Simulation summary

| Crystal | Symmetry | System | Method | Remark | Total magnetic moment per atom [μB/atom] |
|---|---|---|---|---|---|
| PtCo | - | (001) film, thickness ≈ 9 Å, indexed as {311} in the underlying cubic cell | LDA | - | 1.1 |
| orthorhombic MnP | Pnma | (001) surface, 11.7 Å film | LDA | - | 0.9 |
| cubic Fe (001) surface | Fm-3m | 10.2 Å thick layer | PBEsol | doubtful | 1.7 |
| trigonal VSe2 | P-3m1 | sheet, N = 4 layers | PBE | not the ground state | 0.2 |
| trigonal MnCl3 | P3212 | sheet, N = 2 layers | HSE06 | not the ground state | 1.0 |
| trigonal RhK2F6 (10-10) surface | P-3m1 | 4.9 Å thick layer | PBEsol | - | 0.1 |
| L12 NiFe3 (111) surface | - | 4.0 Å thick layer | PBE | - | 2.2 |
| monoclinic AlCo (010) surface | C2/m | 7.7 Å thick layer | PBE | - | 0.4 |
| VSSe | - | sheet | PW91 | doubtful | 0.2 |
| hexagonal FeRbCl3 (10-10) surface | P63/mmc | 12.2 Å thick layer | PBEsol | - | 0.8 |
| β-Co (001) surface | - | 19.3 Å thick layer | LDA | - | 1.6 |
| L12 MnPt3 (111) surface | - | 11.3 Å thick layer | PBE | - | 1.1 |